When La2Ni3Si (Fmmm) is calculated with DFT-r2SCAN, the DOS(EF) is 0.62 per eV per atom.
When hexagonal BaTaS3 (P63/mmc, no. 194) is calculated with DFT-r2SCAN, the Ba 5d partial density of states at the Fermi level per eV per Ba atom is 0.14, the Ta 5d partial density of states at the Fermi level per eV per Ta atom is 0.66 and the S 3p partial density of states at the Fermi level per eV per S atom is 0.094.
When monoclinic SrLaBr5 (P21/m, no. 11) is calculated with r²SCAN+rVV10 shifted to the HSE06 gap, the principal refractive index at 589 nm (37° from a) is 1.91, the refractive index n along [010] at λ = 589 nm is 1.91 and the n(589 nm) at 35° from c is 1.93.
We ran DFT-r2SCAN on tetragonal V2Ni9Zn (P4/mmm, no. 123) and found that its mean V Bader volume is 9.0 Å³, its mean Ni Bader volume is 11.3 Å³ and its mean Zn Bader volume is 10.6 Å³.
When trigonal BaSrZn2Si2 (P-3m1, no. 164) is calculated with DFT-r2SCAN, the Sr quadrupolar coupling constant CQ (absolute value) is 9.63 MHz, the highest-frequency Sr NQR line is 1.61 MHz, the principal component of the electric field gradient at the zinc site is 11.6 ×10²¹ V/m², the Zn quadrupolar asymmetry parameter ηQ is 0.00, the Zn quadrupolar coupling constant CQ (absolute value) is 34.1 MHz and the highest-frequency Zn NQR line is 10.2 MHz.
When triclinic LiEu4Ti3O12 (P-1, no. 2) is calculated with DFT-HSE06, the calculated energy band gap is 0.0 eV.
When tetragonal Rh3Sn (I4/mmm, no. 139) is calculated with DFT-r2SCAN, the unscreened Drude plasma energy is 3.80 eV, the lowest bare plasma energy over all polarisations is 3.62 eV, the −ε1/ε2 at 633 nm is 0.16, the percentage of solar radiation absorbed by an opaque slab is 35 %, the light transmittance τv of a 10 nm layer is 13 % and the average interband ε₂ between 800 and 2500 nm is 46.
We ran r²SCAN+U on orthorhombic Li2MnCl4 (Imma, no. 74) and found that its DOS effective mass md* of the conduction band is 4.1 m_0, its effective DOS Nc (T = 300 K) is 2.1e+20 per cm³, its spacing of the two lowest conduction bands in the spin channel of the CBM is 0.33 eV, its hole effective mass mh* is 14 m_0, its hole DOS mass mdh is 14 m_0 and its valence band effective density of states Nv at 300 K is 1.3e+21 per cm³.